Computed values

## dissociation step Rh(CH2CHCH2)(CO)2(ad) → Rh(CH2CHCH2)(CO)(ad) + CO(ad) on Al/Rh-terminated RhAl(110) precovered with 15.8 × 10¹⁴ Rh atoms/cm², in-plane cell area 1.01 nm²
harmonic transition-state theory on optB88-vdW//rev-vdW-DF2 results
remark: the same calculation in rev-vdW-DF2 missed its lab check on clean surfaces' barriers; may be too fast, as any rise to the separated fragments isn't counted
log10 of the reaction probability per gas-surface collision at 300 °C: 0.0

## monoclinic HfO2, pair made of a barium substitutional on hafnium and a tantalum substitutional on hafnium, total spin moment of 1 μB in the 0 charge state and 0 μB in the -1 charge state, with a metastable structure in the -1 charge state
hybrid DFT (HSE06) results
remark: one charge is never the lowest (negative U)
mass-weighted displacement ΔQ between charge states 0 and -1: 4.81 amu^½ Å
maximum displacement of any atom between the q = 0 and q = -1 geometries: 0.29 angstrom

## rhombohedral Bi2Te3, interstitial iron
DD-RSH-CAM results
remark: this charge state isn't settled
distance between Fe and its nearest neighbor Te in the +2 charge state: 2.87 angstrom

## N2OSi2 in No. 36, chromium substitutional on silicon, charge -1, spin 3/2, about C1 symmetry, nucleus: Si with 1 O at 1.63 Å and 3 N at 1.68 to 1.73 Å, 3.08 Å from the atom with the most spin
r²SCAN on HSE06 geometries results
remark: the isotropic part lacks core polarization
A_iso(²⁹Si): -7.58 MHz
anisotropic part b of the silicon-29 hyperfine interaction (where A∥ = a + 2b): -0.79 MHz

## Fe-doped layered hexagonal AlN (16.7% of cation sites, layers held flat), zero pressure, one Al40Fe8N48 SQS
DFT (LDA) results
remark: not checked against measurements; an electronic state is unsure
energy above the wurtzite phase: 76.0 meV per formula unit

## fluorinated (-111) surface of monoclinic ZrO2 with 18.0 F atoms per nm², reaction Zr(SCH3)3* + F* → Zr vacancy + ZrF(SCH3)3(g) at a top Zr atom (originally bonded to 6 F; already out on the surface, 6.4 Å from its lattice site), after surface restructuring, in a cell of 1.33 nm²
HSE06-D3(BJ)//r²SCAN+rVV10 results
remark: not checked against measurements; a state may be metastable; includes a rearrangement of the surface; the surface has many rebuilt forms, and lower ones may exist; the surface is metastable, as it has a lower form
desorption energy of the volatile etch product: 3.87 eV

## α-cristobalite SiO2(101) slab terminated by 4.9 single Si–OH groups per nm² of surface, etch step (*O)2HfF2 + HF(g) → (*O)HfF3 + *OH (HF breaking the Hf-O back bond; once the site has reacted with 1 HF; Hf in place of the reacting Si atom; the site also has a dative bond to *OH), simulation cell of 1.63 nm²
r²SCAN+rVV10 results
remark: the path runs on past a lower adduct
vibrational zero-point correction to the product energy with respect to the infinitely separated reactants: 0.10 eV

## amorphous Ga2O3, Ga atom (bonded to 4 O; 3.07 Å from the defect) at an O vacancy (charge +2; the missing O was bonded to 3 Ga; nearest metals Ga at 1.6 Å, Ga at 2.1 Å, Ga at 2.2 Å, Ga at 3.1 Å and Ga at 3.3 Å)
DFT (r2SCAN) results
remark: such values missed their lab check; a learned potential made the glass; includes a lasting rearrangement of the glass; the sign means little, as η is near 1
nuclear quadrupole coupling constant C_Q of ⁷¹Ga: -14.4 MHz
quadrupolar asymmetry parameter ηQ: 0.90

## the reaction Al(Me-amd)Cl2* → AlCl2* + Me-amd* on Al-terminated NiAl(100), Me-amd: N,N'-dimethylacetamidinate
harmonic transition-state theory on rev-vdW-DF2 results
remark: this method missed its lab check on barriers
log10(kf/s⁻¹) at 200 °C: 6.0
log10(kf/s⁻¹) at 300 °C: 7.4
log10(kf/s⁻¹) at 400 °C: 8.4
log10 of the reaction probability per gas-surface collision at 300 °C: 0.0

## wurtzite ZnO in P63mc, K on Zn's site, charge -1, no free-carrier scattering, 1e20 defects/cm³
HSE06 (partly with r²SCAN force constants) + T-matrix and Boltzmann transport results
remark: the same calculation in r2SCAN missed its lab check on dopants that give free carriers; the defect's scattering is probably a little low
lattice thermal conductivity perpendicular to the c axis at 300 K: 34.4 W/m-K
κL ∥ c at 300 K: 35.3 W/m-K

## reaction Ni(acac)2* → Ni(acac)* + acac* on Ni/Si-terminated NiSi(111) precovered with 2.6 N(CH3)2 per nm², 1.54 nm² cell, acac: acetylacetonate
optB88-vdW//rev-vdW-DF2 results
remark: the same calculation in rev-vdW-DF2 missed its lab check on clean surfaces' barriers; the layer rearranges into a higher form than its reference, and a lower one may exist; a lower path may have been missed; any barrier to entering the layer is left out; DFT didn't follow the whole path
apparent activation energy relative to the gas-phase reactant: -1.34 eV

## alpha-Al2O3 in R-3c, C on Al's site next to Mg on Al's site, charge +3, spin 3/2, about C1 symmetry, nucleus: O with 3 Al at 1.87 to 2.01 Å, 2.75 Å from the atom with the most spin
r²SCAN on HSE06 geometries results
remark: the ground state is unsure; in a test radical the isotropic part was over 25% off the all-electron value
¹⁷O Fermi contact term: -29.5 MHz
A_dip(¹⁷O) (A∥ = A_iso + 2A_dip): -33.3 MHz